Compound, Symmetry, System, Functional, Mean outward NN displacement Δr around the defect [Å], Maximum host-atom displacement [Å]
Li₇Pb₂, Cmmm, "neutral Li-on-Pb antisite defect (Li(Pb)) (next to 13 Li and 1 Pb), 36-atom cell", r2SCAN meta-GGA, 0.067, 0.129
calcite-type FeBO₃, -, "neutral B-on-Fe antisite defect (B(Fe)), 40-atom cell", r2SCAN meta-GGA, -0.070, 0.358
PdAu, R3̄m, "neutral Pd-on-Au antisite defect (Pd(Au)), 32-atom cell", DFT (PBEsol), -0.016, 0.020
MgAl₂SiO₆, P3̄m1, "neutral Mg-on-Al antisite defect (Mg(Al)), 40-atom cell", PBE+D3(BJ), 0.104, 0.113
WMoSe3Te, P3m1, "neutral W vacancy, 24-atom cell", PBE+D3(BJ), -0.015, 0.060
LaHg₂, P6/mmm, "neutral La vacancy (V(La)), under -1% of biaxial strain in the (0001) plane, 36-atom cell", DFT (PBEsol), -0.043, 0.189
BaSrTi2O6, I4mm, "neutral Ti vacancy, 30-atom cell", DFT (PBEsol), 0.110, 0.214
TiTaC₂, Pmm2, "neutral C vacancy (V(C)) (next to 2 Ta and 4 Ti), 32-atom cell", DFT (PBE), 0.128, 0.168
Cs2Te3, Cc, "neutral Te vacancy (5-fold site), 30-atom cell", DFT (PBE), 0.326, 0.940
Li4Co3OF8, Cm, "neutral Li vacancy (site 4 of 4), 48-atom cell", DFT (PBEsol), 0.113, 0.222
AuAgIn, F4̄3m, "neutral Au-on-Ag antisite defect (Au(Ag)), 24-atom cell", DFT (PBEsol), 0.009, 0.009
HfSn₃S₈, Cm, "neutral S vacancy (V(S)) (site 1 of 8), 24-atom cell", r²SCAN+D3(BJ), 0.028, 0.564